Calculated properties

1. Pb2ZrTiO6 [R3m], Si on Zr's site, with the pure elements as reservoirs: rev-vdW-DF2 with HSE06 band edges (remark: not checked against measurements) E$_{form}$ (E$_{F}$ at midgap) 2.60 eV, favoured charge state with the Fermi energy at the middle of the band gap 0.00 e